When HgZnS2 in Cm is calculated with PBEsol, the enthalpy of formation is -0.50 eV per atom.
We ran MS1 on monoclinic barium azide in P2₁/m (remark: doubtful: it includes the strain energy of another functional's geometry) and found that its enthalpy of formation is -0.11 eV per atom. When it is measured, the formation enthalpy is -5.3 kcal/mol.
When hexagonal barium gallate in P6₃22 is calculated with LAK (remark: doubtful: it includes the strain energy of another functional's geometry), the enthalpy of formation is -2.53 eV per atom.
When monoclinic Mg₂TaN₃ (magnesium tantalum nitride) in C2/c is calculated with vdW-DF-C09 (remark: doubtful: it includes the strain energy of another functional's geometry), the enthalpy of formation is -1.46 eV per atom.
When monoclinic La₂Ni₃Si₂ (lanthanum nickel silicide) in C2/m is calculated with WC (remark: doubtful: it includes the strain energy of another functional's geometry), the enthalpy of formation is -0.61 eV per atom.
We ran HSE06 on trigonal La₃Te₂S in P3̄m1 (remark: doubtful: it includes the strain energy of another functional's geometry) and found that its enthalpy of formation is -1.97 eV per atom.
We ran LDA on cubic plutonium dodecaboride in Fm3̄m (remark: doubtful: it includes the strain energy of another functional's geometry) and found that its enthalpy of formation is -0.28 eV per atom.
When orthorhombic V₆CrOs₄Ru intermetallic in Imm2 is calculated with PBEsol, the enthalpy of formation is -0.27 eV per atom.
We ran TM on Fe3Pt2 in I4/mmm (remark: doubtful: it includes the strain energy of another functional's geometry) and found that its enthalpy of formation is -0.13 eV per atom.
When orthorhombic Ti₅In intermetallic in Amm2 is calculated with MACE-MPA-0 (machine-learned potential), the enthalpy of formation is -0.03 eV per atom.
When trigonal Ba₃Sr₂Nb₄O₁₅ (barium strontium niobium oxide) in P3m1 is calculated with N12 (remark: doubtful: it includes the strain energy of another functional's geometry), the enthalpy of formation is -2.89 eV per atom.
We ran GAM on monoclinic HfTiSnSe₂S₄ in Cm (remark: doubtful: it includes the strain energy of another functional's geometry) and found that its enthalpy of formation is -0.66 eV per atom.